Computed values

With r2SCAN, we obtain for CuMg$_{2}$Se$_{3}$ [P6$_{3}$/mcm, hexagonal] a formation energy of -0.94 eV per atom. Calculations on Au14GeSb [Amm2] with r2SCAN yield a states at the Fermi level per eV per atom of its element (Au 5d) of 0.072, a states at the Fermi level per eV per atom of its element (Ge 4s) of 0.064, a states at the Fermi level per eV per atom of its element (Ge 4p) of 0.35, a states at the Fermi level per eV per atom of its element (Sb 5s) of 0.044 and a states at the Fermi level per eV per atom of its element (Sb 5p) of 0.40. Calculations on lead magnesium chromium oxide (PbMgCr2O8) [P-3m1] with r²SCAN shifted to the HSE06 gap yield a refractive index at 589 nm (across c) of 2.23 and a refractive index at 589 nm (along c) of 2.16. Calculations on VO2F [Cc] with r2SCAN yield an electron effective mass of 2.80 electron masses. Calculations on Y$_{3}$Pt$_{2}$Ga$_{9}$ [Immm, orthorhombic] with r2SCAN yield a nearest neighbours (Ga–Ga) of 2.50 Å, a nearest neighbours (Pt–Ga) of 2.53 Å and a nearest neighbours (Y–Ga) of 3.01 Å. Calculations on RbAgS [Cmcm, orthorhombic] with r²SCAN+rVV10 yield a mean Bader charge (Rb) of 0.80 e, a mean Bader charge (Ag) of 0.18 e and a mean Bader charge (S) of -0.98 e. With r2SCAN, we obtain for LiAcSbH [P3m1, trigonal] a calculated least direct gap of 1.77 eV and a calculated band gap with spin-orbit coupling of 1.71 eV. With r²SCAN+U shifted to the HSE06 gap, we obtain for rubidium calcium cerium chloride (RbCa2CeCl8) [P2/m] a refractive index at 589 nm (at 34° from c) of 1.57, a refractive index at 589 nm (at 35° from a) of 1.59 and a refractive index at 589 nm (along b) of 1.60. With r2SCAN, we obtain for V$_{4}$SiC$_{2}$ [Cmcm, orthorhombic] an elastic constant (C44) of 108 GPa, an elastic constant (C55) of 183 GPa and an elastic constant (C66) of 202 GPa. With r2SCAN, we obtain for Tl$_{2}$RuBr$_{2}$F$_{4}$ [P$\bar{1}$, triclinic] a mean spins with what they induce (Ru) of 2 μB. Calculations on Cu$_{2}$NiTaO$_{6}$ [P1, triclinic] with r²SCAN+U yield a nearest neighbours (Ta–O) of 1.90 Å, a nearest neighbours (Cu–O) of 1.93 Å and a nearest neighbours (Ni–O) of 1.99 Å. With r2SCAN, we obtain for Ti$_{8}$Co$_{3}$Al$_{4}$ [P$\bar{4}$m2, tetragonal] a mean Bader basin volume (Ti) of 13.7 Å³, a mean Bader basin volume (Co) of 20.0 Å³ and a mean Bader basin volume (Al) of 15.4 Å³. Calculations on CsNaC$_{2}$ [Pbcm, orthorhombic] with r²SCAN shifted to the HSE06 gap yield an onset of direct absorption at 1 per μm of 5.07 eV, a calculated onset above band gap of 0.52 eV, an onset of direct absorption at 10 per μm of 5.35 eV, a direct absorption at 589 nm of 0.00 per μm and an efficiency of an ideal solar cell 0.5 μm thick by direct absorption of 0.0 %. With r2SCAN, we obtain for Dy$_{5}$Tl$_{3}$ [I4/mcm, tetragonal] a wavelength (dip in reflectance) of 480 nm and a reflectance (dip in reflectance) of 31 %. Calculations on CaLaAgTeSe$_{2}$ [Cmcm, orthorhombic] with r²SCAN+rVV10 yield a mean Bader basin volume (Ag) of 21.4 Å³, a mean Bader basin volume (Ca) of 15.3 Å³, a mean Bader basin volume (La) of 22.1 Å³, a mean Bader basin volume (Te) of 40.4 Å³ and a mean Bader basin volume (Se) of 35.9 Å³. Calculations on Pd$_{3}$Pt$_{2}$Sb$_{2}$ [C2/m, monoclinic] with r2SCAN yield a states at the Fermi level per eV per atom of its element (Pd 4d) of 0.27, a states at the Fermi level per eV per atom of its element (Pt 5d) of 0.37, a states at the Fermi level per eV per atom of its element (Sb 5s) of 0.086 and a states at the Fermi level per eV per atom of its element (Sb 5p) of 0.37. Calculations on Cs$_{2}$PtBr$_{4}$Cl$_{2}$ [I4/mmm, tetragonal] with r²SCAN+rVV10 yield a field gradient Vzz (Cs) of -0.90 ×10²¹ V/m², a field gradient's asymmetry (Cs) of 0.00, a quadrupole coupling size (Cs) of 0.075 MHz, a highest NQR line (Cs) of 0.016 MHz, a field gradient Vzz (Br) of 57.3 ×10²¹ V/m² and a field gradient's asymmetry (Br) of 0.02. With r²SCAN+U+rVV10, we obtain for Cs$_{2}$CoBr$_{4}$Cl$_{2}$ [Immm, orthorhombic] a magnetisation of 0.050 T and a spin polarisation at Fermi level of 47 %. Calculations on YNiCu [Pmma] with r2SCAN yield a plasma frequency of 4.03 eV, a rms Fermi velocity of 3.95 ×10⁵ m/s, a resistivity times mean free path of 13.6 ×10⁻¹⁶ Ω m², a lowest plasma frequency of 3.44 eV, a highest plasma frequency of 4.52 eV and a resistivity times mean free path along best axis of 10.6 ×10⁻¹⁶ Ω m². With r2SCAN, we obtain for Pt3Sn4 [C2/m] a colour CIELAB (L*) of 80, a colour CIELAB (a*) of 1, a colour CIELAB (b*) of 0.00 and a colour CIELAB (C*) of 1. With r²SCAN+U, we obtain for Er$_{2}$Co(SO$_{4}$)$_{2}$(TeO$_{3}$)$_{2}$ [P$\bar{1}$, triclinic] a mean Bader charge (Er) of 2.32 e, a mean Bader charge (Co) of 1.44 e, a mean Bader charge (Te) of 2.41 e, a mean Bader charge (S) of 4.10 e and a mean Bader charge (O) of -1.36 e. With r2SCAN, we obtain for Ca$_{3}$Y$_{3}$Pt$_{4}$ [Amm2, orthorhombic] a volume of 24.0 Å³ per atom. Calculations on Ba$_{2}$Mg$_{12}$Al$_{5}$ [R$\bar{3}$m, rhombohedral] with r2SCAN yield a reflectance (450 nm) of 76 %, a reflectance (550 nm) of 77 %, a reflectance (633 nm) of 75 % and a reflectance (650 nm) of 75 %. With r2SCAN, we obtain for CuInO$_{3}$ [R3m, rhombohedral] a states at the Fermi level of 0.34 per eV per atom. Calculations on ZnReF6 [R-3] with r2SCAN yield an elastic constant (C15) of 1.5 GPa. With r2SCAN, we obtain for VRuIrZn [F$\bar{4}$3m, cubic] a states at the Fermi level of 0.14 per eV per atom. With r²SCAN+rVV10, we obtain for TaMoSb [P4/nmm, tetragonal] a quadrupole coupling size (Mo) of 1.10 MHz, a highest NQR line (Mo) of 0.330 MHz, a field gradient Vzz (Sb) of -12.4 ×10²¹ V/m², a field gradient's asymmetry (Sb) of 0.00, a quadrupole coupling size (Sb) of 163 MHz and a highest NQR line (Sb) of 49.0 MHz. With HSE06, we obtain for AgHg2PdF8 [P2/m] a calculated band gap of 1.89 eV. Calculations on the 119Sn nuclear gamma resonance (NGR) spectrum of Pd$_{4}$Ag$_{3}$Sn [I4/mmm, tetragonal] with r2SCAN yield an isomer shift against CaSnO3 or SnO2 (Sn) of 1.58 mm/s, a quadrupole splitting (Sn) of -0.24 mm/s, a field gradient Vzz (Sn) of 2.91 ×10²¹ V/m² and a field gradient's asymmetry (Sn) of 0.00. Calculations on AgZnIn$_{4}$ [P4/mmm, tetragonal] with r2SCAN yield a bulk modulus of 53 GPa. With r2SCAN, we obtain for LaCuGe [P-6m2] an electrons per atom (filled shells, Ge 4s) of 1.4, a band centre from the Fermi level (filled shells, Ge 4s) of -8.46 eV, an electrons per atom (filled shells, Ge 4p) of 3.3 and a band centre from the Fermi level (filled shells, Ge 4p) of -2.16 eV. Calculations on K$_{3}$InPu$_{2}$O$_{9}$ [P$\bar{3}$m1, trigonal] with r2SCAN yield an electron effective mass of 12.00 electron masses.